crystal & space group & case & theory & remark & result \\
\hline
hydroxylated monoclinic ZrO₂(1̄11) with 4.5 bridging OH nm⁻² & - & reaction C4H10O3P* + H2O → BuPO3H2 + OH* at a full inhibitor layer of butylphosphonic acid (bound by BuPO3H2 + OH* → PC4H10O3* + H2O; 4.5 per nm²), 1.33 nm² of surface per supercell & rev-vdW-DF2//r2SCAN+rVV10 & r2SCAN+rVV10 missed its lab check on layers' densities and losses; other bonds change too; the reference surface relaxed to a lower form & net reaction energy with reactants and products at infinite separation 1.66 eV; gaseous product desorption energy 1.31 eV \\
Zn2SnO4 & P4122 & C on Zn's site, on the 4a site with 6 O neighbours at a mean 2.13 Å & r2SCAN with HSE06 band edges & a lower state may be missing; a further charge may be stable & most positive stable charge state 2 e; minimum stable charge state 1 e \\
W & No. 229 & Cl–vacancy complex, Cl coordinated by 9 W & r2SCAN & - & minimum Cl-W distance 2.48 Å; Cl–vacancy distance (vacancy on the nearest ideal W site) 0.55 Å \\
Li + Ru system (two neutral atoms in free space) & - & lowest-energy electronic solution found, vs. two non-interacting atoms & scalar-relativistic Hartree-Fock & not checked against measurements & interatomic potential at 0.35 Å 807.7 eV; interatomic potential at 0.4 Å 569.7 eV; interatomic potential at 0.45 Å 409.4 eV; interatomic potential at 0.5 Å 300.3 eV; interatomic potential at 0.6 Å 171.3 eV; interatomic potential at 0.7 Å 103.6 eV \\
tantalum carbide (TaC) & No. 225 & nitrogen trapped by the tantalum vacancy, N coordination: 5 Ta, host C off-site, includes vacancy creation, reference states: gaseous N₂ for N, pure element for removed Ta & RPBE on rescaled r2SCAN geometries & not checked against measurements & dissolution energy neglecting zero-point vibrations 4.75 eV; solution energy E_sol with r²SCAN ZPE 4.76 eV \\
the aqueous cleavage of the Si-O bond of Si(OSiH3)F2-OSiH3 (a cluster model of SiO2) by OH⁻ & - & 3 further explicit waters, etchant at 1 mol/L, associative path & LC-ωPBE-D3(BJ)/SMD//B3LYP-D4 & this method missed its lab check; the change with temperature is unreliable & log10 of the per-bond transition state theory rate in s⁻¹ at 80 °C in 1 M etchant 2.7 \\
atomic F adsorbed on bare rutile SnO2(110) & - & coverage 0.78 per nm² & r2SCAN+rVV10 & the gap nearly closes, so it's sensitive to the cell and method & shortest bond from adsorbate F to surface Sn 1.92 Å \\
the first transition state in the aqueous cleavage of the Si-C bond of SiF3-CH3 (a cluster model of a low-k organosilicate) by OH⁻ & - & no further explicit waters, etchant at 1 mol/L, associative path; at this point: Si-O forms & B3LYP-D4/C-PCM & - & length of the Si–C bond to the leaving group 1.820 Å; magnitude of the imaginary wavenumber 116 cm^-1; incipient Si–O bond length 3.093 Å; angle θ between the incipient bond and the bond to the leaving group (LG) 81 deg \\